Calculated properties

When the gas-phase dissociation W(iPr)F5 → W(iPr)F4 + F is calculated with ωB97M-V//ωB97X-D3(BJ) (remark: not checked against measurements), the D_0 is 4.21 eV.